Simulation summary

At the transition-state theory on optB88-vdW//r²SCAN+rVV10 (no better than guessing on published processes) level, the initial uptake of tris(acetylacetonato)ruthenium with no inhibitor on bare Ru(0001) versus amorphous Si3N4 with 4.3 NH2 and 4.3 NH per nm² (precursor at 10 Pa) (remark: r2SCAN+rVV10 missed its lab check on sticking probabilities; first steps on ideal surfaces, not a film's selectivity; one patch of a glass that a learned potential made; the slab has a lower form; this approach missed its lab check on selectivity; uptake on Ru(0001) may be too high) shows a base-10 logarithm of the uptake rate on Ru(0001) relative to Si₃N₄ at 150 °C of 10.5, a base-10 logarithm of the uptake rate on Ru(0001) relative to Si₃N₄ at 250 °C of 10.0 and a base-10 logarithm of the uptake rate on Ru(0001) relative to Si₃N₄ at 350 °C of 9.6.